Calculated properties

As1 P1 Si1 Zn1 (I2_12_12_1, #24) | r2SCAN+rVV10 | theoretical bandgap energy: 1.36 eV
Na1 Sb1 Se2 (Cc, #9) | DFT-HSE06 | theoretical bandgap energy: 1.38 eV [experimental value: Na1 Sb1 Se2 (Fm-3m): band gap = 1.3 eV (298 K, approximate)]
cubic SiP2 | r2SCAN+rVV10 | theoretical bandgap energy: 0.00 eV [experimental value: SiP2 (phase not stated): band gap = 2.0 eV]
ZnMnO3 (R3c) | r2SCAN+U | theoretical bandgap energy: 0.84 eV
LiPF6 (R-3) | DFT-PBE | theoretical bandgap energy: 7.57 eV
Mg2 Rb1 Se4 Y1 (R-3m, #166) | an optimally tuned hybrid with spin-orbit coupling | theoretical bandgap energy: 4.00 eV
P1 Re1 (P2_13, #198) | DFT-r2SCAN | theoretical bandgap energy: 0.68 eV
K1 O7 P2 Sc1 (P312, #149) | DFT-r2SCAN | theoretical bandgap energy: 5.69 eV